{"formula": "Sr2VS4", "sg": "P21/m", "xc": "r²SCAN+rVV10", "mh* (4° from a*) [m_0]": 1.5, "b-axis hole effective mass [m_0]": 7.2, "effective hole mass along a direction tilted 4° from the c axis [m_0]": 7.2}
{"formula": "GaCo4Y", "sg": "P6/mmm", "xc": "r2SCAN", "Y 4d PDOS at EF (states/eV/Y atom)": 0.42, "Co 3d PDOS at EF (states/eV/Co atom)": 0.72, "Ga 4s PDOS at EF (states/eV/Ga atom)": 0.036, "Ga 4p PDOS at EF (states/eV/Ga atom)": 0.39}
{"formula": "PaLa2Cs2S6", "sg": "C2/m", "xc": "r²SCAN+rVV10 shifted to the HSE06 gap", "static refractive index n(0)": 2.07, "electronic contribution to the dielectric constant": 4.30, "refractive index n (λ = 589 nm)": 2.42, "birefringence in the long-wavelength limit": 0.153, "birefringence at a wavelength of 589 nm": 0.554, "absorption threshold for vertical transitions at α = 1 μm⁻¹ [eV]": 2.05}
{"formula": "AlZnTa", "sg": "Imma", "xc": "r2SCAN", "bulk elastic modulus [GPa]": 169}
{"formula": "Cs2KTbCl6", "sg": "Fm-3m", "xc": "HSE06", "remark": "4f levels left out", "computed Eg (direct) [eV]": 6.60}
{"formula": "C20H34N2NiO4P2S4", "sg": "P-1", "xc": "r²SCAN+rVV10", "hull distance [meV/atom]": 137, "cohesive energy [eV/atom]": 4.45, "D_calc [g/cm^3]": 1.53}
{"formula": "Tl4HgOSe", "sg": "P2_1/m", "xc": "r²SCAN+rVV10", "O 2p orbital occupancy per atom": 4.9, "occupied O 2p band centre relative to the VBM [eV]": -2.87, "Se 4p orbital occupancy per atom": 4.5, "occupied Se 4p band centre relative to the VBM [eV]": -1.85}
{"formula": "Ag3Co(NH3)2(CN)6", "sg": "C2/c", "xc": "r²SCAN+rVV10 shifted to the HSE06 gap", "RI at 589 nm (vibration direction 12° from a)": 1.75, "RI at 589 nm (along b)": 1.78, "n(589 nm) at 25° from c": 1.80}
{"formula": "MnPd6Cu2", "sg": "C2/m", "xc": "r2SCAN", "volume [Å3/atom]": 14.4}
{"formula": "In2Zn2La3", "sg": "C2/m", "xc": "r2SCAN", "La 5d PDOS at EF (states/eV/La atom)": 1.26, "La 4f PDOS at EF (states/eV/La atom)": 0.092, "Zn 3d PDOS at EF (states/eV/Zn atom)": 0.013, "In 5s PDOS at EF (states/eV/In atom)": 0.023, "In 5p PDOS at EF (states/eV/In atom)": 0.56}
{"formula": "Zn6BaGe2", "sg": "P4/mmm", "xc": "r2SCAN", "average Bader charge of Ba [e]": 1.24, "average Bader charge of Zn [e]": 0.04, "average Bader charge of Ge [e]": -0.75}
{"formula": "AgCuLa2Si2", "sg": "P-6m2", "xc": "r2SCAN", "DOS at the Fermi level [per eV per atom]": 0.26}